1. Cu on Ga's site near the interface of amorphous SiO2 on amorphous InGaZnO4, 2.8 Å into the amorphous InGaZnO4 from interface 1: TASK (remark: one site in one model; the glass itself may hold the carrier; involves a charge at which the stack's own anions bond to each other) Et − Ev (+2/+1), a-InGaZnO4 0.04 eV
2. oxygen-vacancy–nitrogen complex near the interface of an amorphous Al2O3 film on amorphous InGaZnO4, 2.0 Å deep in a-Al2O3, measured from interface 1: HSE06 (remark: one site in one model; one charge is only metastable; the defect moves or rebonds away from this site; includes a wider rearrangement of the stack; an unsure charge correction; this method missed its lab check) Et − Ev (+4/+3), a-InGaZnO4 2.71 eV